DFT results

r²SCAN gives Se on N's site in Ta3N5 in Cmcm (on the 8f site with 3 Ta neighbours at a mean 2.01 Å) a closest selenium–nitrogen distance, charge state +5 of 1.84 Å, an off-centre displacement of the Se atom at charge +5 of 2.04 Å, a closest selenium–nitrogen distance, charge state +3 of 1.99 Å, an off-centre displacement of the Se atom at charge +3 of 1.50 Å, a closest selenium–tantalum distance, charge state +1 of 2.43 Å and an off-centre displacement of the Se atom at charge +1 of 0.98 Å.